Simulation summary

Q: What does r2SCAN+rVV10 give for monoclinic Fe2P2O7(010) surface (space group P21/c) (4.9 Å film)?
A: The surface energy is 0.8 J/m².

Q: What does r²SCAN give for orthorhombic HfVO4(001) surface (space group Pmmm) (10.0 Å film)?
A: The surface energy is 0.8 J/m².

Task: estimate the PET-OMAD-S (machine-learned potential) result for tetragonal Cu2InAlTe4(100) surface (space group I-42m) (12.2 Å film).
Answer: surface energy 0.6 J/m²

Task: estimate the vdW-DF result for tetragonal Fe5Co3PdNi(110) surface (space group P4mm) (7.6 Å film) (remark: doubtful: it includes the strain energy of another functional's geometry).
Answer: surface energy 2.1 J/m²

Task: estimate the HSE result for the (0001) surface of PtPd3Bi8 (space group R-3) (3.9 Å film) (remark: doubtful: it includes the strain energy of another functional's geometry).
Answer: surface energy 0.3 J/m²

Q: What does GGA-PBEsol give for the (110) surface of CaYAuGe (space group F-43m) (7.5 Å film)?
A: The surface energy is 0.9 J/m².

Task: estimate the PET-OMat-S (machine-learned potential) result for rhombohedral Li6UO6(10-11) surface (space group R-3m) (15.5 Å film).
Answer: surface energy 0.4 J/m²

Q: What does HSE give for tetragonal RhCu3(100) surface (space group I4/mmm) (3.7 Å film) (remark: doubtful: it includes the strain energy of another functional's geometry)?
A: The surface energy is 1.6 J/m².